amorphous In-Ga-Zn oxide (In:Ga:Zn = 10:1:1), O atom (neighbours In at 2.13 Å (which has 5 O), In at 2.14 Å (5 O), In at 2.29 Å (5 O), In at 2.29 Å (5 O); 2.79 Å from the defect) at an O vacancy (charge +2; the missing O was bonded to 3 In and 1 Zn; nearest metals In at 2.0 Å, Zn at 2.2 Å, In at 2.2 Å, In at 2.9 Å and Zn at 3.1 Å); HSE06 on r²SCAN geometries (remark: such values missed their lab check; a learned potential made the glass; includes a lasting rearrangement of the glass); oxygen-17 quadrupolar coupling C_Q 2.47 MHz; η (EFG) 0.41
amorphous mixed oxide of indium, gallium and zinc in the atomic proportions 2:1:1, O atom (bonded to 3 In and 1 Zn at 2.00 to 2.28 Å), pristine structure from quench run 8; LAK on r²SCAN geometries (remark: such values missed their lab check; a learned potential made the glass); oxygen-17 quadrupolar coupling C_Q 2.61 MHz
amorphous Ga-Zn-O with Ga:Zn = 1:2, O atom (bonded to 2 Ga and 2 Zn; 2.57 Å from the defect) at an O vacancy holding one H (charge -1; as H on metal; the missing O was bonded to 1 Ga and 2 Zn; nearest metals Zn at 1.5 Å, Ga at 1.6 Å, Zn at 1.9 Å, Ga at 3.2 Å and Zn at 3.2 Å); LAK on r²SCAN geometries (remark: such values missed their lab check; a learned potential made the glass; metals trap two of the electrons, and in HSE06 such forms are almost never as stable as charge +1); oxygen-17 quadrupolar coupling C_Q 2.70 MHz
amorphous In-Zn oxide (In:Zn = 1:2), O atom (bonded to 2 In and 2 Zn at 1.99 to 2.26 Å), defect-free, quenched sample 5; LAK on r²SCAN geometries (remark: such values missed their lab check; a learned potential made the glass); oxygen-17 quadrupolar coupling C_Q -1.50 MHz
amorphous mixed oxide of indium, gallium and zinc in the atomic proportions 2:3:1, O atom (bonded to 1 In, 1 Ga and 1 Zn; 3.68 Å from the defect) at interstitial H (charge -1; as a hydroxyl; nearest metals Ga at 2.6 Å, Ga at 2.6 Å, Ga at 2.8 Å, Ga at 3.4 Å and Zn at 3.4 Å); LAK on r²SCAN geometries (remark: such values missed their lab check; a learned potential made the glass; it may ionize in a larger cell; metals trap two of the electrons, and in HSE06 such forms are almost never as stable as charge +1); oxygen-17 quadrupolar coupling C_Q 4.11 MHz
amorphous mixed oxide of indium, gallium and zinc in the atomic proportions 3:1:1, O atom (bonded to 2 In and 1 Ga at 1.94 to 2.09 Å), pristine structure from quench run 8; r²SCAN with semicore states (remark: such values missed their lab check; a learned potential made the glass); oxygen-17 quadrupolar coupling C_Q 3.78 MHz
amorphous In-Ga-O with In:Ga = 1:5, O atom (bonded to 2 Ga; 3.18 Å from the defect) at an O vacancy (charge 0; the missing O was bonded to 1 In and 2 Ga; nearest metals Ga at 1.3 Å, Ga at 1.8 Å, In at 2.4 Å, Ga at 3.3 Å and Ga at 3.6 Å); DFT (r2SCAN) (remark: such values missed their lab check; a learned potential made the glass); oxygen-17 quadrupolar coupling C_Q -5.37 MHz; η (EFG) 0.62
amorphous mixed oxide of indium, gallium and zinc in the atomic proportions 3:2:1, O atom (bonded to 2 In and 1 Ga; 3.11 Å from the defect) at an O vacancy (charge 0; the missing O was bonded to 1 In, 1 Ga and 1 Zn; nearest metals Zn at 1.6 Å, Ga at 1.6 Å, In at 2.2 Å, Ga at 3.2 Å and Ga at 3.7 Å); HSE06 on r²SCAN geometries (remark: such values missed their lab check; a learned potential made the glass); oxygen-17 quadrupolar coupling C_Q 4.62 MHz
low-density non-crystalline InGaZnO4 (mass density 5.24 g/cm³), O atom (bonded to 2 In and 1 Zn; 2.08 Å from the defect) at an O vacancy with one H 3.7 Å away (charge -1; as H on metal; the missing O was bonded to 1 In and 2 Zn; the metals nearest to the vacant site are In at 1.7 Å, Zn at 1.8 Å, Zn at 1.9 Å, Zn at 2.5 Å and Zn at 3.2 Å); LAK on r²SCAN geometries (remark: such values missed their lab check; a learned potential made the glass; metals trap two of the electrons, and in HSE06 such forms are almost never as stable as charge +1); oxygen-17 quadrupolar coupling C_Q 2.77 MHz
amorphous In-Ga-O with In:Ga = 2:1, O atom (bonded to 2 In and 1 Ga at 1.82 to 2.07 Å), pristine structure from quench run 4; r²SCAN with semicore states (remark: such values missed their lab check; a learned potential made the glass); oxygen-17 quadrupolar coupling C_Q 5.10 MHz
amorphous In-Ga-O with In:Ga = 3:1, O atom (bonded to 3 In and 1 Ga; 3.51 Å from the defect) at an O vacancy holding one H (charge +1; as H on metal; the missing O was bonded to 3 In; nearest metals In at 2.2 Å, In at 2.5 Å, In at 2.6 Å, In at 2.8 Å and Ga at 3.0 Å); DFT (r2SCAN) (remark: such values missed their lab check; a learned potential made the glass); oxygen-17 quadrupolar coupling C_Q 2.17 MHz; η (EFG) 0.64
amorphous Ga-Zn-O with Ga:Zn = 1:5, O atom (bonded to 4 Zn; 3.25 Å from the defect) at an O vacancy holding one H (charge -1; as H on metal; the missing O was bonded to 4 Zn; nearest metals Zn at 1.6 Å, Zn at 1.8 Å, Zn at 2.1 Å, Zn at 2.3 Å and Zn at 3.1 Å); LAK on r²SCAN geometries (remark: such values missed their lab check; a learned potential made the glass; it may ionize in a larger cell; metals trap two of the electrons, and in HSE06 such forms are almost never as stable as charge +1); oxygen-17 quadrupolar coupling C_Q 2.24 MHz
amorphous mixed oxide of indium, gallium and zinc in the atomic proportions 1:3:6, O atom (bonded to 2 In and 2 Zn; 2.76 Å from the defect) at interstitial H (charge +1; as a hydroxyl; nearest metals Zn at 2.3 Å, Ga at 2.5 Å, Ga at 2.6 Å, Zn at 2.7 Å and Ga at 3.1 Å); HSE06 on r²SCAN geometries (remark: such values missed their lab check; a learned potential made the glass); oxygen-17 quadrupolar coupling C_Q -2.89 MHz
amorphous In-Ga-O with In:Ga = 1:1, O atom (bonded to 1 In and 2 Ga; 2.53 Å from the defect) at an O vacancy holding one H (charge -1; as H on metal; the missing O was bonded to 3 In and 1 Ga; nearest metals In at 1.6 Å, Ga at 1.7 Å, In at 2.4 Å, In at 2.4 Å and Ga at 3.6 Å); HSE06 on r²SCAN geometries (remark: such values missed their lab check; a learned potential made the glass; metals trap two of the electrons, and in HSE06 such forms are almost never as stable as charge +1); oxygen-17 quadrupolar coupling C_Q 4.83 MHz
amorphous In-Zn oxide (In:Zn = 2:1), O atom (of a hydroxyl; neighbours Zn at 1.91 Å (which has 4 O), In at 2.29 Å (6 O); H at 0.974 Å; 0.97 Å from the defect) at an O vacancy holding two H (charge +2; as one H on metal and a hydroxyl; the missing O was bonded to 4 In; nearest metals In at 2.1 Å, In at 2.3 Å, In at 2.3 Å, In at 2.7 Å and Zn at 3.7 Å); DFT (r2SCAN) (remark: such values missed their lab check; a learned potential made the glass; the sign means little, as η is near 1); oxygen-17 quadrupolar coupling C_Q 5.62 MHz; η (EFG) 0.94
amorphous mixed oxide of indium, gallium and zinc in the atomic proportions 2:1:3, O atom (of a hydroxyl; neighbours In at 2.15 Å (which has 6 O), In at 2.17 Å (5 O), In at 2.40 Å (6 O); H at 0.994 Å; 0.99 Å from the defect) at interstitial H (charge +1; as a hydroxyl; nearest metals In at 2.6 Å, Ga at 2.6 Å, In at 2.7 Å, In at 3.1 Å and In at 3.2 Å); DFT (r2SCAN) (remark: such values missed their lab check; a learned potential made the glass; includes a lasting rearrangement of the glass); oxygen-17 quadrupolar coupling C_Q -4.71 MHz; η (EFG) 0.51
amorphous form of Ga2O3, O atom (bonded to 3 Ga; 3.75 Å from the defect) at interstitial H (charge -1; as H on metal; nearest metals Ga at 1.5 Å, Ga at 2.4 Å, Ga at 3.1 Å, Ga at 3.2 Å and Ga at 3.3 Å); DFT (r2SCAN) (remark: such values missed their lab check; a learned potential made the glass; usually not the lowest form at this charge); oxygen-17 quadrupolar coupling C_Q 5.26 MHz; η (EFG) 0.54
amorphous In-Ga-O with In:Ga = 1:2, O atom (bonded to 1 In and 2 Ga; 2.89 Å from the defect) at interstitial H (charge -1; as a hydroxyl; nearest metals Ga at 2.5 Å, In at 2.7 Å, Ga at 3.1 Å, In at 3.2 Å and Ga at 3.2 Å); DFT (r2SCAN) (remark: such values missed their lab check; a learned potential made the glass; the structure isn't a minimum in HSE06; metals trap two of the electrons, and in HSE06 such forms are almost never as stable as charge +1; includes a lasting rearrangement of the glass); oxygen-17 quadrupolar coupling C_Q 5.33 MHz; η (EFG) 0.36
amorphous Ga-Zn-O with Ga:Zn = 2:1, O atom (bonded to 1 Ga and 2 Zn; 2.83 Å from the defect) at an O vacancy with one H 2.2 Å away (charge -1; as H on metal; the missing O was bonded to 2 Ga and 1 Zn; the metals nearest to the vacant site are Ga at 1.2 Å, Zn at 1.9 Å, Ga at 2.4 Å, Ga at 2.7 Å and Zn at 3.1 Å); HSE06 on r²SCAN geometries (remark: such values missed their lab check; a learned potential made the glass; metals trap two of the electrons); oxygen-17 quadrupolar coupling C_Q 5.68 MHz
amorphous mixed oxide of indium, gallium and zinc in the atomic proportions 5:1:6, O atom (bonded to 4 In; 3.80 Å from the defect) at an O vacancy with one H 2.0 Å away (charge -1; as H on metal; the missing O was bonded to 1 In, 1 Ga and 1 Zn; the metals nearest to the vacant site are Zn at 1.6 Å, Ga at 1.7 Å, In at 2.3 Å, Zn at 3.4 Å and In at 3.4 Å); DFT (r2SCAN) (remark: such values missed their lab check; a learned potential made the glass; it may ionize in a larger cell; metals trap two of the electrons, and in HSE06 such forms are almost never as stable as charge +1); oxygen-17 quadrupolar coupling C_Q 1.99 MHz; η (EFG) 0.54
amorphous Ga-Zn-O with Ga:Zn = 1:1, O atom (bonded to 2 Ga and 1 Zn; 3.20 Å from the defect) at an O vacancy (charge 0; the missing O was bonded to 2 Ga and 1 Zn; nearest metals Ga at 1.6 Å, Zn at 1.7 Å, Ga at 2.8 Å, Zn at 3.0 Å and Ga at 3.2 Å); LAK on r²SCAN geometries (remark: such values missed their lab check; a learned potential made the glass); oxygen-17 quadrupolar coupling C_Q 5.03 MHz
amorphous In-Zn oxide (In:Zn = 5:1), O atom (bonded to 3 In and 1 Zn at 1.96 to 2.22 Å), defect-free, quenched sample 3; r²SCAN with semicore states (remark: such values missed their lab check; a learned potential made the glass); oxygen-17 quadrupolar coupling C_Q -2.18 MHz
amorphous mixed oxide of indium, gallium and zinc in the atomic proportions 3:1:2, O atom (bonded to 3 In and 1 Ga; to 2 In and 1 Ga without the defect; 2.49 Å from the defect) at an O vacancy holding one H (charge -1; as H on metal; the missing O was bonded to 3 In and 1 Ga; nearest metals In at 2.0 Å, Ga at 2.1 Å, In at 2.2 Å, In at 2.2 Å and Zn at 3.3 Å); DFT (r2SCAN) (remark: such values missed their lab check; a learned potential made the glass; it may ionize in a larger cell; metals trap two of the electrons, and in HSE06 such forms are almost never as stable as charge +1; the sign means little, as η is near 1); oxygen-17 quadrupolar coupling C_Q -2.53 MHz; η (EFG) 0.93
amorphous In-Zn-O with In:Zn = 1:1, O atom (bonded to 1 In and 2 Zn; 3.85 Å from the defect) at an O vacancy holding one H (charge +1; as H on metal; the missing O was bonded to 1 In and 2 Zn; nearest metals Zn at 1.7 Å, Zn at 1.9 Å, In at 2.2 Å, Zn at 3.3 Å and Zn at 3.5 Å); DFT (r2SCAN) (remark: such values missed their lab check; a learned potential made the glass); oxygen-17 quadrupolar coupling C_Q 5.24 MHz; η (EFG) 0.66
amorphous In-Ga-Zn oxide (In:Ga:Zn = 4:1:1), O atom (bonded to 3 In and 1 Zn at 1.99 to 2.23 Å), defect-free, quenched sample 6; LAK on r²SCAN geometries (remark: such values missed their lab check; a learned potential made the glass); oxygen-17 quadrupolar coupling C_Q -2.07 MHz
amorphous mixed oxide of indium, gallium and zinc in the atomic proportions 1:3:2, O atom (of a hydroxyl; neighbours Zn at 2.08 Å (which has 4 O), Zn at 2.08 Å (4 O), In at 2.17 Å (6 O); H at 0.987 Å; 0.99 Å from the defect) at interstitial H (charge +1; as a hydroxyl; nearest metals Zn at 2.5 Å, Zn at 2.5 Å, In at 2.6 Å, In at 2.7 Å and In at 2.8 Å); HSE06 on r²SCAN geometries (remark: such values missed their lab check; a learned potential made the glass); oxygen-17 quadrupolar coupling C_Q -5.09 MHz; η (EFG) 0.24
amorphous mixed oxide of indium, gallium and zinc in the atomic proportions 1:4:1, O atom (bonded to 2 In and 1 Ga; 3.40 Å from the defect) at an O vacancy holding one H (charge +1; as H on metal; the missing O was bonded to 2 Ga and 1 Zn; nearest metals Ga at 1.9 Å, Ga at 1.9 Å, Zn at 2.3 Å, Zn at 3.6 Å and Zn at 3.7 Å); HSE06 on r²SCAN geometries (remark: such values missed their lab check; a learned potential made the glass); oxygen-17 quadrupolar coupling C_Q 5.50 MHz
amorphous Ga-Zn oxide (Ga:Zn = 5:1), O atom (bonded to 2 Ga and 1 Zn; 3.21 Å from the defect) at an O vacancy (charge 0; the missing O was bonded to 3 Ga; nearest metals Ga at 1.5 Å, Ga at 1.6 Å, Ga at 2.8 Å, Ga at 3.1 Å and Ga at 3.7 Å); LAK on r²SCAN geometries (remark: such values missed their lab check; a learned potential made the glass; the sign means little, as η is near 1); oxygen-17 quadrupolar coupling C_Q 4.90 MHz
amorphous mixed oxide of indium, gallium and zinc in the atomic proportions 2:2:1, O atom (bonded to 3 In and 1 Ga; 3.87 Å from the defect) at interstitial H (charge -1; as a hydroxyl; nearest metals In at 2.6 Å, Ga at 2.7 Å, In at 2.8 Å, Ga at 2.8 Å and In at 2.8 Å); LAK on r²SCAN geometries (remark: such values missed their lab check; a learned potential made the glass; metals trap two of the electrons, and in HSE06 such forms are almost never as stable as charge +1; includes a lasting rearrangement of the glass); oxygen-17 quadrupolar coupling C_Q 2.74 MHz
amorphous In-Zn-O with In:Zn = 1:3, O atom (bonded to 2 In and 2 Zn; 3.67 Å from the defect) at interstitial H (charge -1; as H on metal; nearest metals Zn at 1.6 Å, Zn at 1.7 Å, Zn at 2.7 Å, In at 2.9 Å and Zn at 3.2 Å); DFT (r2SCAN) (remark: such values missed their lab check; a learned potential made the glass; usually not the lowest form at this charge; includes a lasting rearrangement of the glass); oxygen-17 quadrupolar coupling C_Q 1.55 MHz; η (EFG) 0.22
amorphous In-Zn-O with In:Zn = 1:5, O atom (of a hydroxyl; neighbours Zn at 1.94 Å (which has 4 O), Zn at 2.03 Å (4 O), Zn at 2.26 Å (4 O); H at 0.983 Å; 0.98 Å from the defect) at interstitial H (charge +1; as a hydroxyl; nearest metals Zn at 2.2 Å, Zn at 2.4 Å, Zn at 2.4 Å, Zn at 2.7 Å and In at 2.7 Å); DFT (r2SCAN) (remark: such values missed their lab check; a learned potential made the glass; includes a lasting rearrangement of the glass; the sign means little, as η is near 1); oxygen-17 quadrupolar coupling C_Q 4.59 MHz; η (EFG) 0.85
amorphous mixed oxide of indium, gallium and zinc in the atomic proportions 1:1:2, O atom (bonded to 2 In, 1 Ga and 1 Zn; 3.53 Å from the defect) at an O vacancy with one H 4.3 Å away (charge -1; as H on metal; the missing O was bonded to 2 In and 2 Zn; the metals nearest to the vacant site are In at 1.7 Å, Zn at 1.9 Å, Zn at 2.0 Å, Zn at 2.6 Å and Zn at 3.3 Å); LAK on r²SCAN geometries (remark: such values missed their lab check; a learned potential made the glass; it may ionize in a larger cell; metals trap two of the electrons, and in HSE06 such forms are almost never as stable as charge +1; includes a lasting rearrangement of the glass); oxygen-17 quadrupolar coupling C_Q -3.67 MHz